crystal & space group & functional & result \\
\hline
CsSnBr3 & P4/mbm & r2SCAN+rVV10 & electron density of states mass 0.37 m_e; effective density of conduction states at 300 K 5.7e+18 per cm³; distance to the next conduction band 0.09 eV; hole mass 0.090 m_e; hole density of states mass 0.084 m_e; effective density of valence states at 300 K 6.1e+17 per cm³ \\
CuZn2Ta2O8 & C2/c & DFT-r2SCAN & electron density of states mass 1.8 m_e; effective density of conduction states at 300 K 6.2e+19 per cm³; distance to the next conduction band of its spin 0.13 eV; distance to the conduction bottom of the other spin 2.60 eV; hole mass 12 m_e; hole density of states mass 6.0 m_e \\
AcUS4 & C2/c & r2SCAN+rVV10 & electron density of states mass 3.8 m_e; effective density of conduction states at 300 K 1.9e+20 per cm³; distance to the next conduction band of its spin 0.05 eV; hole density of states mass 25 m_e; effective density of valence states at 300 K 3.2e+21 per cm³; distance to the next valence band of its spin 0.00 eV \\
Br₆GeNa₂Pb & R3, no. 146 & r2SCAN+rVV10 & electron density of states mass 3.3 m_e; effective density of conduction states at 300 K 1.5e+20 per cm³; distance to the next conduction band 0.00 eV; hole mass 0.51 m_e; hole density of states mass 0.48 m_e; effective density of valence states at 300 K 8.5e+18 per cm³ \\